First-principles data

Na2Ge(OH)6 (space group #148) by r2SCAN+rVV10 shifted to the HSE06 gap → refractive index in the long-wavelength limit 1.58, ε∞ 2.49, optical constant n at 589 nm 1.59, long-wavelength Δn 0.023, Δn at 589 nm 0.023, Abbe value 67
FrAuPo (space group Pmma) by r2SCAN+rVV10 shifted to the HSE06 gap → refractive index in the long-wavelength limit 2.67, ε∞ 7.12, optical constant n at 589 nm 3.30, long-wavelength Δn 0.696, Δn at 589 nm 1.454, direct absorption edge (α = 1 μm⁻¹) 1.96 eV
Eu(NH3)2(BH4)2 (space group #60) by r2SCAN+rVV10 shifted to the HSE06 gap → refractive index in the long-wavelength limit 1.61, ε∞ 2.58, optical constant n at 589 nm 1.64, long-wavelength Δn 0.038, Δn at 589 nm 0.048, Abbe value 27
Ba2ThMoO6 (space group I4/m) by r2SCAN+U shifted to the HSE06 gap → refractive index in the long-wavelength limit 2.17, ε∞ 4.70, optical constant n at 589 nm 2.25, long-wavelength Δn 0.019, Δn at 589 nm 0.029, direct absorption edge (α = 1 μm⁻¹) 3.47 eV